Calculated properties

1. a-InGaO (In:Ga = 2:1), O atom (bonded to 4 In; 2.69 Å from the defect) at interstitial H (charge -1; as a hydroxyl; nearest metals In at 2.5 Å, In at 2.7 Å, In at 2.7 Å, In at 2.7 Å and In at 2.8 Å): LAK on r²SCAN geometries (remark: such values missed their lab check; a learned potential made the glass; metals trap two of the electrons, and in HSE06 such forms are almost never as stable as charge +1; includes a lasting rearrangement of the glass) ¹⁷O C_Q 3.55 MHz
2. amorphous InGaZnO_x (In/Ga/Zn molar ratio 1/3/6), O atom (bonded to 1 Ga and 2 Zn; 2.71 Å from the defect) at an O vacancy holding two H (charge 0; as two H on metals; the missing O was bonded to 2 Ga and 1 Zn; nearest metals Ga at 1.8 Å, Ga at 1.9 Å, Zn at 2.5 Å, Ga at 2.6 Å and Zn at 3.2 Å): r2SCAN (remark: such values missed their lab check; a learned potential made the glass) ¹⁷O C_Q 3.71 MHz, asymmetry parameter η of the electric field gradient tensor 0.34
3. amorphous Ga2O3, O atom (bonded to 3 Ga; 2.86 Å from the defect) at an O vacancy (charge 0; the missing O was bonded to 3 Ga; nearest metals Ga at 1.6 Å, Ga at 1.7 Å, Ga at 1.8 Å, Ga at 3.2 Å and Ga at 3.4 Å): HSE06 on r²SCAN geometries (remark: such values missed their lab check; a learned potential made the glass) ¹⁷O C_Q 4.43 MHz
4. a-GaZnO (Ga:Zn = 2:1), O atom (of a hydroxyl; neighbours Ga at 1.88 Å (which has 5 O), Zn at 2.09 Å (5 O); H at 0.966 Å; 0.97 Å from the defect) at interstitial H (charge -1; as a hydroxyl; nearest metals Ga at 2.4 Å, Zn at 2.7 Å, Ga at 2.7 Å, Ga at 3.0 Å and Zn at 3.1 Å): HSE06 on r²SCAN geometries (remark: such values missed their lab check; a learned potential made the glass; metals trap two of the electrons) ¹⁷O C_Q -6.87 MHz, asymmetry parameter η of the electric field gradient tensor 0.52
5. amorphous Ga-Zn oxide (Ga:Zn = 1:5), O atom (bonded to 1 Ga and 3 Zn; 3.11 Å from the defect) at an O vacancy holding one H (charge -1; as H on metal; the missing O was bonded to 1 Ga and 2 Zn; nearest metals Ga at 1.5 Å, Zn at 1.5 Å, Zn at 1.9 Å, Zn at 3.1 Å and Zn at 3.2 Å): HSE06 on r²SCAN geometries (remark: such values missed their lab check; a learned potential made the glass; it may ionize in a larger cell; metals trap two of the electrons, and in HSE06 such forms are almost never as stable as charge +1) ¹⁷O C_Q 1.95 MHz
6. amorphous InGaZnO_x (In/Ga/Zn molar ratio 5/1/3), O atom (bonded to 4 In; 3.20 Å from the defect) at interstitial H (charge +1; as a hydroxyl; nearest metals Ga at 2.5 Å, In at 2.6 Å, In at 2.6 Å, In at 2.9 Å and In at 3.1 Å): LAK on r²SCAN geometries (remark: such values missed their lab check; a learned potential made the glass) ¹⁷O C_Q -1.54 MHz
7. amorphous InGaZnO_x (In/Ga/Zn molar ratio 3/1/1), O atom (neighbours Ga at 1.86 Å (which has 4 O), In at 2.03 Å (4 O), Zn at 2.07 Å (4 O); 2.88 Å from the defect) at an O vacancy (charge +2; the missing O was bonded to 4 In; nearest metals In at 2.2 Å, In at 2.5 Å, In at 2.6 Å, In at 2.7 Å and In at 3.1 Å): LAK on r²SCAN geometries (remark: such values missed their lab check; a learned potential made the glass) ¹⁷O C_Q 4.11 MHz, asymmetry parameter η of the electric field gradient tensor 0.76
8. amorphous InGaZnO_x (In/Ga/Zn molar ratio 2/1/3), O atom (bonded to 1 In, 1 Ga and 2 Zn; 3.71 Å from the defect) at interstitial H (charge -1; as H on metal; nearest metals In at 1.9 Å, In at 2.5 Å, In at 2.5 Å, Zn at 2.5 Å and Ga at 2.7 Å): LAK on r²SCAN geometries (remark: such values missed their lab check; a learned potential made the glass; usually not the lowest form at this charge) ¹⁷O C_Q 1.63 MHz
9. amorphous InGaZnO_x (In/Ga/Zn molar ratio 2/3/1), O atom (bonded to 1 In and 2 Ga; 2.80 Å from the defect) at an O vacancy holding two H (charge 0; as two H on metals; the missing O was bonded to 2 In and 1 Ga; nearest metals Ga at 1.8 Å, In at 2.1 Å, In at 2.5 Å, Ga at 3.0 Å and Zn at 3.0 Å): LAK on r²SCAN geometries (remark: such values missed their lab check; a learned potential made the glass) ¹⁷O C_Q 5.42 MHz
10. a-InGaO (In:Ga = 1:5), O atom (bonded to 3 Ga at 1.82 to 1.90 Å) (the lower in coupling of 2 such), melt-quench model no. 4, without defects: r²SCAN with semicore states (remark: such values missed their lab check; a learned potential made the glass) ¹⁷O C_Q 3.91 MHz
11. a-GaZnO (Ga:Zn = 1:1), O atom (bonded to 2 Ga and 1 Zn; 3.51 Å from the defect) at interstitial H (charge -1; as a hydroxyl; nearest metals Zn at 2.4 Å, Zn at 2.5 Å, Ga at 2.6 Å, Ga at 2.8 Å and Zn at 3.0 Å): HSE06 on r²SCAN geometries (remark: such values missed their lab check; a learned potential made the glass; metals trap two of the electrons; includes a lasting rearrangement of the glass) ¹⁷O C_Q -5.30 MHz
12. amorphous In2O3, O atom (bonded to 3 In at 2.01 to 2.14 Å), melt-quench model no. 5, without defects: r²SCAN with semicore states (remark: such values missed their lab check; a learned potential made the glass) ¹⁷O C_Q 4.47 MHz
13. amorphous In-Ga-Zn oxide (In:Ga:Zn = 1:1:4), O atom (bonded to 4 Zn; 3.18 Å from the defect) at an O vacancy holding one H (charge +1; as H on metal; the missing O was bonded to 1 Ga and 2 Zn; nearest metals Ga at 1.8 Å, Zn at 2.1 Å, Zn at 2.8 Å, Zn at 3.2 Å and Zn at 3.3 Å): LAK on r²SCAN geometries (remark: such values missed their lab check; a learned potential made the glass) ¹⁷O C_Q 1.73 MHz
14. amorphous InGaZnO_x (In/Ga/Zn molar ratio 1/4/1), O atom (bonded to 2 Ga and 1 Zn at 1.80 to 2.14 Å), melt-quench model no. 6, without defects: LAK on r²SCAN geometries (remark: such values missed their lab check; a learned potential made the glass) ¹⁷O C_Q -4.50 MHz
15. a-InGaO (In:Ga = 3:1), O atom (bonded to 2 In and 2 Ga at 1.91 to 2.24 Å), melt-quench model no. 5, without defects: LAK on r²SCAN geometries (remark: such values missed their lab check; a learned potential made the glass) ¹⁷O C_Q -3.10 MHz
16. amorphous InGaZnO_x (In/Ga/Zn molar ratio 4/1/1), O atom (bonded to 4 In; to 3 In and 1 Zn without the defect; 2.35 Å from the defect) at an O vacancy with one H 2.6 Å away (charge -1; as H on metal; the missing O was bonded to 3 In and 1 Zn; the metals nearest to the vacant site are Ga at 1.7 Å, In at 1.7 Å, In at 2.5 Å, In at 2.9 Å and Zn at 3.2 Å): r2SCAN (remark: such values missed their lab check; a learned potential made the glass; metals trap two of the electrons, and in HSE06 such forms are almost never as stable as charge +1) ¹⁷O C_Q -2.21 MHz, asymmetry parameter η of the electric field gradient tensor 0.61